Computed values

Within r²SCAN+U, a VTaO4(010) slab [P2/c] (terminated by 2 O, with V beneath) is found to have a calculated surface gap of 1.39 eV. Within DFT-HSE06, a sulfur–vacancy defect pair (S_O–V_Si) in quartz (SiO2) [P3221] (remark: S_O–v_Si(-4) may not be converged) is found to have a metastable transition level ε(-4/-3) measured from the VBM of 6.52 eV and a metastable transition level ε(-4/-3) measured down from the CBM of 1.27 eV. Within DFT-HSE06, a VY3O7(011) slab [C2221] (O-terminated, with O, O and 3 O beneath, from the bulk band edges) is found to have an E_vac − E_CBM of 4.20 eV. Oxygen-site fluorine (F_O) in TaLaBa2O6 [C2/m] (4i position, fractional coordinates 0.27, 0, 0.2) was studied in r²SCAN with HSE06 band edges (remark: further charges may be stable), where its zero-phonon line for hole capture in charge state 0 equals 4.84 eV, its Franck–Condon relaxation energy on hole trapping by the 0 charge state equals 0.78 eV, its mean energy of the phonons coupled to hole capture by a centre of charge 0 equals 80 meV, its lower limit on the Huang–Rhys factor for hole capture by a center of charge 0 equals 9.7, its classical hole capture barrier (q = 0) equals 5.29 eV and its peak photon energy emitted if hole capture by the 0 charge state is radiative equals 4.06 eV. Strontium-site neodymium (Nd_Sr) in MgSrSbF [P4/nmm] was studied in r²SCAN with HSE06 band edges (remark: further charges may be stable), where its unpaired electron count excluding 4f shells at charge +1 equals 0.00 and its unpaired electron count excluding 4f shells at charge 0 equals 1. Within DFT-r2SCAN, a TiZrPb2O6(010) slab [Cm] (terminated by a half-occupied layer of O, with Pb2ZrTiO2 beneath, from the bulk band edges) is found to have an E_vac − E_CBM of 3.15 eV. A neutral strontium vacancy (V_Sr) in Ru2SrO8 [R-3] (Sr-rich growth conditions) was studied in DFT-r2SCAN, where its unrelaxed defect formation energy equals 8.19 eV and its Δμ_tot equals -2 μ_B. Interstitial tantalum (Ta_i) diffusion in ordered zinc-blende Si0.5Ge0.5 [F-43m] (q = 0, unpaired electrons: 1) was studied in DFT-HSE06 (remark: If the spin changes on the way, to 3 unpaired electrons, the barrier in r2SCAN could be as low as 2.05 eV; If the spin changes on the way, to 3 unpaired electrons, the barrier in HSE06 could be as low as 2.01 eV), where its 3D migration barrier equals 2.26 eV.